Calculated properties

When an O atom (bonded to 1 In, 2 Ga and 1 Zn; 2.39 Å from the defect) at interstitial H (charge -1; as a hydroxyl; nearest metals Ga at 2.4 Å, Ga at 2.7 Å, Ga at 2.7 Å, In at 2.7 Å and In at 2.8 Å) in In-Ga-Zn oxide (amorphous, 1:3:2 metal atomic ratio) is calculated with HSE06 on r2SCAN geometries (remark: such values missed their lab check; a learned potential made the glass; metals trap two of the electrons, and in HSE06 such forms are almost never as stable as charge +1), the ¹⁷O quadrupolar coupling constant C_Q is -1.96 MHz.
When an O atom (bonded to 4 In at 2.10 to 2.24 Å) in amorphous ternary oxide containing indium and zinc in a mole ratio of 5 to 1 (non-defective cell, melt-quench realization 7) is calculated with HSE06 on r2SCAN geometries (remark: such values missed their lab check; a learned potential made the glass), the ¹⁷O quadrupolar coupling constant C_Q is -2.09 MHz.
When an O atom (bonded to 3 Ga; 3.83 Å from the defect) at an O vacancy holding one H (charge +1; as H on metal; the missing O was bonded to 3 Ga; nearest metals Ga at 1.6 Å, Ga at 1.9 Å, Ga at 3.0 Å, Ga at 3.2 Å and Ga at 3.6 Å) in amorphous Ga-Zn oxide (Ga:Zn = 5:1) is calculated with r2SCAN (remark: such values missed their lab check; a learned potential made the glass; includes a lasting rearrangement of the glass), the ¹⁷O quadrupolar coupling constant C_Q is 6.10 MHz and the electric field gradient asymmetry parameter is 0.75.
We ran HSE06 on r2SCAN geometries on an O atom (bonded to 4 In; 3.24 Å from the defect) at an O vacancy holding one H (charge -1; as H on metal; the missing O was bonded to 4 In; nearest metals In at 1.9 Å, In at 2.2 Å, In at 2.4 Å, In at 2.4 Å and In at 3.4 Å) in amorphous In2O3 (remark: such values missed their lab check; a learned potential made the glass; it may ionize in a larger cell; metals trap two of the electrons, and in HSE06 such forms are almost never as stable as charge +1; includes a lasting rearrangement of the glass) and found that its ¹⁷O quadrupolar coupling constant C_Q is 1.97 MHz.